DFT results

compound  space group  system  theory  calculated largest eigenvalue gap in the neighborhood of the Fermi level [eV]  calculated energy gap between occupied and unoccupied states [eV]  lab value
Ge8SSe2Te5  Pm  -  r²SCAN  0.469  0.469  -
KTlCl2  R-3m  neutral Tl vacancy, 28-atom cell  HSE06  4.768  0.000  -
Ga$_{2}$Al$_{3}$As$_{2}$Sb$_{3}$  R3m  -  HISS  0.762  0.762  -
SiO$_{2}$ (silicon(IV) oxide)  P1  -  HSE06  7.552  7.552  SiO2 (α-quartz, P3121): band gap = 8.9 eV